When Sn2KSiP3 [Pmc21, #26] is calculated with PET-OMAD-S (machine-learned potential), the Hill shear modulus is 14.03 GPa, the Hill-averaged Young's modulus is 34.45 GPa, the largest normal-mode wavenumber at the simulation cell's Brillouin-zone center is 489.3 cm-1, the E_mix (ref. KSn3P3 and KSi3P3, both Pnma) is 32.71 meV/atom, the ν_H is 0.228 and the longitudinal acoustic velocity (polycrystalline average) is 3.281 km s⁻¹.

We ran GGA-PBEsol on yttrium scandium nitride (YSc4N5) [C2/m, #12] and found that its Hill shear modulus is 152.6 GPa and its Hill-averaged Young's modulus is 364.8 GPa.

When InGa3AlAs5 [Cm] is calculated with PET-OMAD-S (machine-learned potential), the Hill shear modulus is 32.88 GPa and the Hill-averaged Young's modulus is 83.63 GPa.

We ran GGA-PBE on Zn4SO3 [P-43m] and found that its Hill shear modulus is 37.86 GPa, its Hill-averaged Young's modulus is 101.8 GPa, its E_mix (ref. ZnO and ZnS, both F-43m) is 76.03 meV/atom, its ν_H is 0.345, its longitudinal acoustic velocity (polycrystalline average) is 5.619 km s⁻¹ and its transverse elastic wave velocity in the polycrystal is 2.735 km s⁻¹.

We ran GGA-PBEsol on tin lead sulfide (Sn3PbS4) [Pm-3m, #221] and found that its Hill shear modulus is 32.24 GPa, its Hill-averaged Young's modulus is 82.49 GPa, its elastic stiffness constant C11 is 152.2 GPa, its elastic stiffness constant C12 is 17.33 GPa, its elastic stiffness constant C44 is 18.69 GPa and its ν_H is 0.279.

When MoW2Si4Ge2 [C2, #5] is calculated with PET-OMat-S (machine-learned potential), the Hill shear modulus is 114.3 GPa, the Hill-averaged Young's modulus is 285.9 GPa, the ν_H is 0.251, the longitudinal acoustic velocity (polycrystalline average) is 6.054 km s⁻¹, the transverse elastic wave velocity in the polycrystal is 3.491 km s⁻¹ and the Debye temperature Θ_D from the average sound velocity is 476.7 K.

When sodium copper silver oxide (Na6CuAgO4) [R-3, #148] is calculated with MACE-MPA-0 (machine-learned potential), the Hill shear modulus is 11.14 GPa, the Hill-averaged Young's modulus is 30.66 GPa, the largest normal-mode wavenumber at the simulation cell's Brillouin-zone center is 602.9 cm-1, the ν_H is 0.376, the longitudinal acoustic velocity (polycrystalline average) is 4.147 km s⁻¹ and the transverse elastic wave velocity in the polycrystal is 1.846 km s⁻¹.

When mercury zinc telluride (Hg2ZnTe3) [Imm2, #44] is calculated with PBEsol+D3, the Hill shear modulus is 17.99 GPa, the Hill-averaged Young's modulus is 48.89 GPa, the ν_H is 0.359, the longitudinal acoustic velocity (polycrystalline average) is 3.264 km s⁻¹, the transverse elastic wave velocity in the polycrystal is 1.533 km s⁻¹ and the Debye temperature Θ_D from the average sound velocity is 164.1 K.

We ran SevenNet-l3i5 (machine-learned potential) on ordered Mg0.5Zn0.5O [Pmc21, #26] and found that its Hill shear modulus is 41.74 GPa and its Hill-averaged Young's modulus is 112.2 GPa.

When TiWTa4Al18 [Cmmm] is calculated with EAM (force field), the Hill shear modulus is 16.56 GPa, the Hill-averaged Young's modulus is 44.29 GPa, the largest normal-mode wavenumber at the simulation cell's Brillouin-zone center is 312.2 cm-1 and the E_mix (ref. TiTa2Al9 and WTa2Al9, both Fmmm) is -1.164 meV/atom.

We ran r²SCAN on palladium platinum sulfide (PdPtS2) [I4122, #98] and found that its Hill shear modulus is 28.30 GPa, its Hill-averaged Young's modulus is 79.02 GPa, its E_mix (ref. PtS and PdS, both P42/mmc) is -1.628 meV/atom and its ν_H is 0.396.

When tin silicide (SnSi5) [Imm2, #44] is calculated with PET-OMat-S (machine-learned potential), the Hill shear modulus is 48.76 GPa, the Hill-averaged Young's modulus is 120.4 GPa, the ν_H is 0.234, the Vickers hardness (empirical model) is 7.363 GPa, the longitudinal acoustic velocity (polycrystalline average) is 6.646 km s⁻¹ and the transverse elastic wave velocity in the polycrystal is 3.916 km s⁻¹.

When yttrium scandium indium nitride (YSc7In4N12) [I4mm, #107] is calculated with MACE-MPA-0+D3(BJ) (machine-learned potential), the Hill shear modulus is 128.2 GPa, the Hill-averaged Young's modulus is 313.3 GPa, the largest normal-mode wavenumber at the simulation cell's Brillouin-zone center is 600.2 cm-1, the E_mix (ref. Sc2InN3 and Y2InN3, both P4/mmm) is 14.19 meV/atom, the ν_H is 0.222 and the longitudinal acoustic velocity (polycrystalline average) is 7.769 km s⁻¹.

We ran GGA-PBE on ordered SnSe1.75S0.25 [R3m, #160] and found that its Hill shear modulus is 19.64 GPa, its Hill-averaged Young's modulus is 48.75 GPa, its largest normal-mode wavenumber at the simulation cell's Brillouin-zone center is 267.0 cm-1, its E_mix (ref. SnS2 and SnSe2, both Fd-3m) is 2.176 meV/atom, its ν_H is 0.241 and its longitudinal acoustic velocity (polycrystalline average) is 3.298 km s⁻¹.

We ran PET-OMat-S (machine-learned potential) on Pt6LiPd3 [Pm] and found that its Hill shear modulus is 58.98 GPa, its Hill-averaged Young's modulus is 160.4 GPa, its largest normal-mode wavenumber at the simulation cell's Brillouin-zone center is 379.2 cm-1 and its E_mix (ref. Pt3Pd2 and Pt3Li2, both R-3m) is -25.69 meV/atom.

When cobalt nickel boride (CoNi3B2) [Fmm2, #42] is calculated with MACE-MPA-0 (machine-learned potential), the Hill shear modulus is 104.3 GPa, the Hill-averaged Young's modulus is 274.1 GPa, the ν_H is 0.314, the longitudinal acoustic velocity (polycrystalline average) is 6.888 km s⁻¹, the transverse elastic wave velocity in the polycrystal is 3.584 km s⁻¹ and the Debye temperature Θ_D from the average sound velocity is 579.5 K.

When tantalum arsenide (TaAs) [I41md, #109] is calculated with PET-OMat-S (machine-learned potential), the Hill shear modulus is 94.66 GPa, the Hill-averaged Young's modulus is 240.6 GPa, the ν_H is 0.271, the longitudinal acoustic velocity (polycrystalline average) is 4.998 km s⁻¹, the transverse elastic wave velocity in the polycrystal is 2.803 km s⁻¹ and the Debye temperature Θ_D from the average sound velocity is 356.8 K.

When the Be-Al-Ni compound BeAl2Ni3 [P-3m1, #164] is calculated with SevenNet-0 (machine-learned potential), the Hill shear modulus is 32.12 GPa, the Hill-averaged Young's modulus is 90.67 GPa, the largest normal-mode wavenumber at the simulation cell's Brillouin-zone center is 313.9 cm-1, the E_mix (ref. BeNi and AlNi, both Pm-3m) is 18.19 meV/atom, the ν_H is 0.412 and the longitudinal acoustic velocity (polycrystalline average) is 5.985 km s⁻¹.

When ordered HgTe0.25S0.75 [P-43m, #215] is calculated with r²SCAN, the Hill shear modulus is 12.40 GPa, the Hill-averaged Young's modulus is 34.49 GPa, the largest normal-mode wavenumber at the simulation cell's Brillouin-zone center is 243.3 cm-1, the E_mix (ref. HgTe and HgS, both F-43m) is 24.89 meV/atom, the ν_H is 0.391 and the longitudinal acoustic velocity (polycrystalline average) is 3.027 km s⁻¹.

We ran GGA-PBEsol on In3GaP2Sb2 [Fmm2] (remark: doubtful) and found that its Hill shear modulus is 26.88 GPa, its Hill-averaged Young's modulus is 69.33 GPa, its ν_H is 0.290, its Vickers hardness (empirical model) is 4.058 GPa, its longitudinal acoustic velocity (polycrystalline average) is 4.144 km s⁻¹ and its transverse elastic wave velocity in the polycrystal is 2.255 km s⁻¹.

We ran PET-OMat-S (machine-learned potential) on tetragonal TlInTe2 [I4/mcm] and found that its Hill shear modulus is 7.71 GPa, its Hill-averaged Young's modulus is 20.22 GPa, its elastic stiffness constant C11 is 25.20 GPa, its elastic stiffness constant C12 is 15.15 GPa, its elastic stiffness constant C13 is 8.79 GPa and its elastic stiffness constant C33 is 46.52 GPa.

We ran SevenNet-l3i5 (machine-learned potential) on ScInGa2O6 [P-3m1] and found that its Hill shear modulus is 74.47 GPa, its Hill-averaged Young's modulus is 195.2 GPa, its elastic stiffness constant C11 is 259.8 GPa, its elastic stiffness constant C12 is 134.8 GPa, its elastic stiffness constant C13 is 124.8 GPa and its elastic stiffness constant C33 is 255.1 GPa.

We ran PET-OMat-S (machine-learned potential) on HfSiC2 [P3m1, #156] and found that its Hill shear modulus is 46.08 GPa, its Hill-averaged Young's modulus is 126.4 GPa, its elastic stiffness constant C11 is 285.8 GPa, its elastic stiffness constant C12 is 96.19 GPa, its elastic stiffness constant C13 is 94.63 GPa and its elastic stiffness constant C33 is 334.0 GPa.

When ordered Si0.5Sn0.5 [F-43m, #216] is calculated with PET-OMat-S (machine-learned potential), the Hill shear modulus is 36.15 GPa, the Hill-averaged Young's modulus is 88.12 GPa, the elastic stiffness constant C11 is 87.08 GPa, the elastic stiffness constant C12 is 34.87 GPa, the elastic stiffness constant C44 is 44.95 GPa and the ν_H is 0.219.